1. N dangling bond (backed by three Si) near the interface of Si3N4 on Si(111), 5.2 Å into the amorphous Si3N4 from interface 1, total charge 0, reaction: N• + H2 → N-H + H: HSE06 (remark: one path at one site in one model; not checked against measurements) energy of the transition state relative to the neutral passivated site alone and a free H atom 0.54 eV, energy of the final state relative to the neutral passivated site alone and a free H atom 0.22 eV
2. threefold-coordinated As with a dangling bond (bonded to three Ga) near the HfO2/GaAs(110) interface, 1.3 Å into the GaAs from interface 1, the upper (110) face of GaAs against HfO2, total charge 0, reaction: As• + H2 → As-H + H: RPBE (remark: one path at one site in one model; the released atom ends up bonded, not free; an end point may not be fully relaxed; no saddle lies above both ends; not checked against measurements) energy of the transition state relative to the neutral passivated site alone and a free H atom -0.67 eV
3. an As dangling bond (backed by two Ga and one As) near the interface of Al2O3 on As-terminated GaAs(001), 1.6 Å into the GaAs from interface 2, the lower As-terminated (001) face of GaAs against Al2O3, total charge 0, reaction: As• + H2 → As-H + H: LC-ωPBE (remark: one path at one site in one model; the bonds that change differ from those named; the released atom ends up bonded, not free; not checked against measurements) energy of the transition state relative to the neutral passivated site alone and a free H atom -1.47 eV, energy of the final state relative to the neutral passivated site alone and a free H atom -2.27 eV